First-principles data

When Ca2ScNbO6 (Fm-3m) is calculated with DD-RSH-CAM, the computed minimum direct energy gap is 5.416 eV.

When NiAuPd3Al (P-6m2) (with the lattice vectors of NiAuPd3In) is calculated with PBEsol+SOC, the average DOS within approximately ±0.2 eV of the Fermi level is 0.569 states/eV per atom.